Calculated properties

[HSE] GaAlAsSb(11-20) surface (P3m1, #156), 8.5 Å film: electron affinity = 3.68 eV